IrCo3Fe2Ti6 (I4mm), under biaxial strain of -1.5% in the (110) plane by GGA-PBEsol => strain normal to the (110) plane 1.796 %
Pt4MgCa2Ge3 (P-4m2), under biaxial strain of -2% in the (110) plane by r²SCAN => strain normal to the (110) plane 4.226 %
chalcopyrite GaCuSe2, under biaxial strain of +1.6% in the (110) plane by HSE => strain normal to the (110) plane -0.966 %
Nb5Si3 (I4/mcm), -3.6% biaxial strain in the (110) plane by r²SCAN => strain normal to the (110) plane 2.504 %
ordered Rb0.5K0.5Br0.5I0.5 (P4/mmm), under biaxial strain of +0.8% in the (110) plane by GGA-PBEsol => strain normal to the (110) plane -0.187 %
chalcopyrite ZnGeP2 (I-42d), under biaxial strain of -0.5% in the (110) plane by HSE => strain normal to the (110) plane 0.237 %
CdAs2 (I4_122), under biaxial strain of -1% in the (110) plane by HSE => strain normal to the (110) plane 0.584 %
Ga3Ta5 (I4/mcm), under biaxial strain of +1.6% in the (110) plane by r²SCAN => strain normal to the (110) plane -0.966 %
TmMn2Ge2 (I4/mmm), +1.5% biaxial strain in the (110) plane by GGA-PBEsol => strain normal to the (110) plane -0.723 %
CuTiHf (P4/nmm), under biaxial strain of +0.75% in the (110) plane by r²SCAN => strain normal to the (110) plane -0.737 %
Ru2V3 (P4/mmm), under biaxial strain of +1% in the (110) plane by r²SCAN => strain normal to the (110) plane -0.942 %
Zn2MgO3 (I-4m2), under biaxial strain of +1% in the (110) plane by GGA-PBEsol => strain normal to the (110) plane -1.528 %
Y2NbVO8 (I-4m2), +0.5% biaxial strain in the (110) plane by HSE => strain normal to the (110) plane -0.630 %
ZnSnSb2 (I-42d), -1% biaxial strain in the (110) plane by HSE => strain normal to the (110) plane 0.607 %
Ag2EuSi2 (I4/mmm), under biaxial strain of -0.8% in the (110) plane by GGA-PBEsol => strain normal to the (110) plane 0.775 %
TiHfSr3O7 (I4mm), under biaxial strain of +2.25% in the (110) plane by r²SCAN => strain normal to the (110) plane -1.475 %